Calculated properties

isolated Cu adatom on Ir(111) under 1.5% biaxial tensile strain
functional: RPBE
remark: the same calculation in r2SCAN+rVV10 missed its lab check on metal adatoms
atomic adsorption energy with respect to the isolated atom (negative means binding): -2.796 eV

single Hf atom adsorbed on Ru(0001)
functional: RPBE
remark: the same calculation in r2SCAN+rVV10 missed its lab check on metal adatoms
atomic adsorption energy with respect to the isolated atom (negative means binding): -6.571 eV